first intermediate in the aqueous cleavage of the Si-O bond of Si(OSiH3)3-OH (a cluster model of SiO2) by F⁻ with NH4⁺, 3 further explicit waters, etchant at 1 mol/L, its parts already together, associative path; at this point: adduct by B3LYP-D4/C-PCM -> d(Si–O) for the bond to the leaving group 1.684 Å, Si–F distance to the incoming group 1.756 Å, new bond–leaving group bond angle 87 deg
B–Ne pair (neutral atoms, isolated), zero of energy at infinitely separated atoms, lowest electronic state obtained by scalar-relativistic PBE0 (remark: not checked against measurements) -> interaction potential at an internuclear distance of 1.2 Å 4.532 eV, interaction potential at an internuclear distance of 1.3 Å 3.268 eV, interaction potential at an internuclear distance of 1.4 Å 2.433 eV, interaction potential at an internuclear distance of 1.5 Å 1.838 eV, interaction potential at an internuclear distance of 1.6 Å 1.391 eV, interaction potential at an internuclear distance of 1.8 Å 0.778 eV
bare Pt(111), one impact of a neutral 6.8 eV Xe atom, incident at 45° from the normal, on a line that passes 0.44 Å from Pt at the top and 1.89 Å from Pt at the top, slab at 0 K, depths below the host's highest atom, negative above it by r²SCAN molecular dynamics (remark: one trajectory, not a mean) -> depth of the incident particle at 130.1 fs -1.82 Å, depth of the incident particle at 136.1 fs -1.83 Å, depth of the incident particle at 194.8 fs -2.59 Å, depth of the incident particle at 222.9 fs -3.05 Å, depth of the incident particle at 251 fs -3.51 Å, depth of the incident particle at 307.3 fs -4.43 Å
alpha-Ga₂O₃ (R3̄c), phosphorus replacing gallium, +2 charge state, 1 × 10²⁰ defects per cm³, excluding scattering by free carriers, isotropic average by r²SCAN + T-matrix and Boltzmann transport (remark: this method missed its lab check on dopants that give free carriers; the defect's scattering is probably a little low) -> κ_L (300 K, defect IFC perturbation only) 15.0 W m⁻¹ K⁻¹
Si₄₂C₁₀O₆₄ model of amorphous silicon oxycarbide containing 9 at.% carbon and no hydrogen, reaction Si-C + HF → Si-F + H-C of one molecule with one Si-C bond, scission of one typical 1.89 Å bond, first shell of attacked Si: 2 O + 2 C, of departing C: 4 Si, Si–C–Si angles involving this bond 82°, 112° and 120° by r²SCAN+rVV10 (remark: this method missed its lab check on reaction energies; the glass is a bond-switching model) -> reaction energy ΔE referenced to the isolated molecule and the bare glass, negative if favorable -0.40 eV
sapphire (Al₂O₃), lanthanum replacing aluminum, charge +2, spin 1, about C1 symmetry, nucleus: Al with 6 O at 1.84 to 1.98 Å, 1.88 Å from the atom with the most spin by PBEsol on HSE06 geometries -> local spin population from Voronoi analysis -0.003 electrons
amorphous InGaZnO4 (cooled at 270 K/ps), Ga atom (bonded to 4 O at 1.81 to 1.88 Å), defect-free, quenched sample 6 by HSE06 on r²SCAN geometries (remark: such values missed their lab check; a learned potential made the glass) -> C_Q(⁷¹Ga) 15.0 MHz
gas-phase reaction Sc(OtBu)3 + NH3 → Sc(NH2)(OtBu)2 + tBuOH by r²SCAN-D4//PBE0-D3(BJ) (remark: not checked against measurements) -> enthalpy change of the reaction at 298 K 76.9 kJ mol⁻¹
Ru(CO)₂* dissociation into Ru(CO)* and CO* on Ru(101̄5) by optB88-vdW//rev-vdW-DF2 (remark: this method puts whole depositions too far uphill) -> Δ_rE for separately adsorbed species -0.16 eV
gaseous ClO2F⁺, doublet, in loosely held pieces, cation of: fluorodioxochlorine by ωB97X-D3(BJ) -> shortest Cl–O distance 1.393 Å, Cl–F distance 2.752 Å
reaction C₅F₁₂(g) + e⁻ → CF₃CF₂CF₂CF₂CF₂⁺(g) + F⁻(g) + e⁻, parent molecule: perfluoropentane by PBE0-D3(BJ)//ωB97X-D3(BJ) (remark: not checked against measurements) -> 0 K thermochemical threshold energy 10.78 eV
hydrogen-covered germanium (111) surface, reaction Si2H6(g) + H* → SiH3* + SiH4(g) (exchange with a surface group; the molecule's Si atom gives one of its own H atoms to the leaving group, and takes the surface's) at a surface Ge atom, surface supercell of 1.25 nm² by ωB97M-V//r²SCAN+rVV10 (remark: not checked against measurements) -> adsorption energy prior to reaction, negative for binding -0.27 eV, reaction energy ΔE, separated reactants → separated products -0.49 eV, reaction energy to the adsorbed product state, referenced to the separated reactants, before desorption -0.68 eV, desorption energy of the gas-phase product 0.19 eV
second intermediate in the aqueous cleavage of the Si-Si bond of Si(SiH3)F2-SiH3 (a cluster model of silicon) by HF, 6 further explicit waters, etchant at 1 mol/L, associative path; at this point: with the bond broken and a new group on the center by ωB97M-V/SMD//B3LYP-D4 -> Wiberg bond index of the Si–Si bond to the leaving group 0.07, IAO-derived charge of the silicon center 1.64 e, IAO atomic charge on the departing Si atom -0.27 e
wurtzite GaN, pair made of a vacancy on the gallium sublattice and manganese replacing gallium, total spin moment of 4 μB in the +1 charge state and 5 μB in the 0 charge state by DFT-r2SCAN (remark: the spin is unsure; a lower electronic state was found; such barriers missed their lab check, and real ones can be far lower) -> activation barrier for capture of an electron at charge +1, Marcus model 0.23 eV, classical activation energy for hole capture at charge 0, from the CC diagram 0.08 eV, Marcus barrier for hole capture in charge state 0 0.05 eV
monoclinic polymorph of ZrO₂ (space group P21/c), in-plane cell vectors of the polar phase's (111) plane scaled by +2% biaxial strain, own orientation of lowest energy by r²SCAN+rVV10 -> effective coordination number (ECN) of Zr 6.7, mean bond length around Zr 2.141 Å, effective coordination number (ECN) of O 3.4, mean bond length around O 2.138 Å
an isolated pair of neutral Na and P atoms, lowest electronic state found, the interaction energy over the bare nuclei's repulsion by scalar-relativistic r²SCAN (remark: not checked against measurements) -> interatomic screening function at 0.1 Å separation 0.513, interatomic screening function at 0.125 Å separation 0.451, interatomic screening function at 0.15 Å separation 0.399, interatomic screening function at 0.2 Å separation 0.315, interatomic screening function at 0.25 Å separation 0.248, interatomic screening function at 0.3 Å separation 0.198
tetragonal (P42/nmc) HfO2 with Al on 12.5% of the cation sites and Ta on 12.5% of the cation sites, stress-free, one quasi-random Hf24Al4Ta4O64 cell by DFT (LDA) (remark: the same calculation in r2SCAN+rVV10 missed its lab check; the tetragonal cell is distorted, and is tetragonal only on average) -> energy above the polar orthorhombic phase (Pca2_1) 2.9 meV per formula unit
bare Co(0001), surface Co atom (bonded to H and 9 Co; level with the adsorbate-free surface's top heavy atom; one of 2 alike) beside the adsorbed product of the step EtSH → SEt* + H* (EtSH dissociates at a bond to H), coverage 1.19 per nm² by PBEsol ΔSCF on r²SCAN+rVV10 geometries (remark: its lab check passed, but had no case like this; the product may have lower forms; about the mean of a spin-split line) -> Co 2p3/2 binding energy shift relative to the substrate peak -0.12 eV
antiparallel-stacked PtSe₂ bilayer (interlayer sliding, AbC AcB → AbC BaC), stacking written from the bottom layer up, anion sites capitalized by optB86b-vdW (remark: the same calculation in r2SCAN+rVV10 missed its lab check; sensitive to the choice of valence shells) -> domain wall width w_shear (FK model) 2.71 nm
hydroxylated wurtzite ZnO(0001), OH_br density = 5.6 nm⁻² (br = bridging), reaction O-ZnEt* + O3 → O-Zn(CH2CH2-OOOH)* (oxidant's insertion; following O-H* + ZnEt2 → O-ZnEt* + C2H6; the grafted Zn is bonded to one O and one OH of the surface), surface supercell of 1.08 nm² by transition-state theory on HSE06-D3(BJ)//r²SCAN+rVV10 (remark: not checked against measurements; a higher saddle may lie on the way; a spin crossing wasn't calculated; an electron probably moves on adsorption; its electronic state is in doubt; one determinant describes ozone poorly; the polar slab has an unscreened field; the surface has already gained unpaired spins) -> lg(k/s⁻¹), adsorbed state → TS, at 100 °C 4.2, lg(k/s⁻¹), adsorbed state → TS, at 200 °C 6.1, lg(k/s⁻¹), adsorbed state → TS, at 300 °C 7.3, lg(k/s⁻¹), adsorbed state → TS, at 400 °C 8.2
CH₃Cl/ScSi(010) (Sc/Si-terminated, axis convention c < a < b) by detailed balance with unit sticking on r²SCAN+rVV10//rev-vdW-DF2 (remark: the same calculation in rev-vdW-DF2 missed its lab check on binding energies; the program warned about an electronic state) -> lg(k_des/s⁻¹) at T = 200 °C 8.4, lg(k_des/s⁻¹) at T = 300 °C 9.4, lg(k_des/s⁻¹) at T = 400 °C 10.1
CsCl-type LuHg, r2SCAN-optimized geometry by DFT-PBEsol -> areal ballistic conductance for transport normal to the (001) plane 0.549 ×10¹⁵ S/m², areal ballistic conductance for transport normal to the (110) plane 0.639 ×10¹⁵ S/m², areal ballistic conductance for transport normal to the (111) plane 0.672 ×10¹⁵ S/m²
amorphous InGaO_x (In/Ga = 1/1), O atom (neighbours Ga at 1.86 Å (which has 3 O), In at 2.20 Å (6 O), In at 2.21 Å (6 O), In at 2.40 Å (6 O); 3.1 Å from the defect) at an O vacancy (charge +1; the missing O was bonded to 1 In and 2 Ga; nearest metals Ga at 1.7 Å, In at 1.9 Å, Ga at 2.6 Å, Ga at 3.3 Å and In at 3.4 Å) by HSE06 on r²SCAN geometries (remark: a learned potential made the glass; this form is never the stable one in HSE06) -> s-orbital spin population in the atom's PAW sphere 0.003 electrons, n_p↑ − n_p↓ within the atomic PAW sphere 0.033 electrons
reaction CH₂OH(a) → HCHO(a) + H(a) on IrSi(011), Si termination, b < a < c axis convention by optB88-vdW//rev-vdW-DF2 (remark: not checked against measurements) -> Δ_rE for separately adsorbed species -0.64 eV
rhodium silicide RhSi (Pnma), neutral vacancy on the silicon sublattice, Si chemical potential set to that of the pure element by r²SCAN+rVV10 on rescaled r²SCAN geometries (remark: not checked against measurements) -> defect formation enthalpy ΔH_f 3.20 eV
wurtzite-type GaN with gadolinium substituted on 8.33% of the cation sites, (0001) film, in-plane biaxial strain +2%, a single quasi-random Ga₄₄Gd₄N₄₈ configuration by r²SCAN+rVV10 -> mean q_B(Ga) 1.64 e, mean q_B(Gd) 1.92 e, mean q_B(N) -1.67 e
2H-MoS2 (P63/mmc), interstitial P by DFT-HSE06 (remark: a lower state may be missing; this method missed its lab check on levels) -> emission linewidth at 300 K for electron capture by the 0 charge state 0.18 eV
Si(100)-(2×1), with one H on each dimer atom, surface Si atom (bonded to H and 2 Si, and to N of the adsorbate; 0.1 Å above the adsorbate-free surface's top heavy atom) beside reacted Co(CO)3(NO) (inserted into a surface Si-Si bond), coverage 0.85 per nm² by r²SCAN+rVV10 (remark: other products may be lower) -> Si–H bond length 1.49 Å, shortest Si–Si bond 2.34 Å, maximum Si–Si bond length 2.36 Å, r(Si_surf–N_ads) 1.78 Å
4H-SiC, fluorine replacing carbon, 4H polytype, charge 0, spin 1/2, on the quasi-cubic site of C, about Cs symmetry, nucleus: F with 1 Si at 1.65 Å, part of the defect, 2.27 Å from the atom with the most spin by r²SCAN on HSE06 geometries (remark: in a test radical the isotropic part was over 25% off the all-electron value) -> isotropic part of the fluorine-19 hyperfine coupling 161 MHz, anisotropic ¹⁹F hyperfine constant b (A∥ = a + 2b) 15.0 MHz
amorphous In-Ga-Zn-O (In:Ga:Zn = 2:1:2), O atom (bonded to 1 In, 1 Ga and 1 Zn; 3.72 Å from the defect) at interstitial H (charge +1; as a hydroxyl; nearest metals In at 2.5 Å, Zn at 2.7 Å, In at 2.8 Å, Ga at 2.9 Å and In at 3.1 Å) by LAK on r²SCAN geometries (remark: such values missed their lab check; a learned potential made the glass) -> ¹⁷O NMR quadrupolar coupling parameter C_Q 4.06 MHz
amorphous SiO₂ with a surface OH density of 4.1 nm⁻², surface O atom (bonded to Si; accepting an H bond from N, accepting an H bond from O; 0.4 Å below the adsorbate-free surface's top heavy atom) beside reacted HNEtMe (turned into C3H10N (with H from the slab, with no bond to the surface)), coverage 0.69 × 10¹⁴ cm⁻² by HSE06 ΔSCF on r²SCAN+rVV10 geometries (remark: its lab check passed, but had no case like this; one small patch, and a learned potential made the glass; the surface is metastable, as it has a lower form; other products may be lower) -> O 1s core-electron binding energy (CEBE) from the adsorbate-free substrate's vacuum level on a scale anchored to one measured line 535.88 eV, O 1s binding energy shift relative to the substrate peak -2.29 eV
HfO2 (Pca21), K on Hf's site by DFT-HSE06 (remark: this charge state isn't settled) -> nearest-neighbor K-O distance (charge state +3) 2.35 Å, K displacement from the ideal lattice site, charge state +3 0.52 Å, nearest-neighbor K-O distance (charge state -1) 2.40 Å, K displacement from the ideal lattice site, charge state -1 0.45 Å, nearest-neighbor K-O distance (charge state -3) 2.28 Å, K displacement from the ideal lattice site, charge state -3 0.09 Å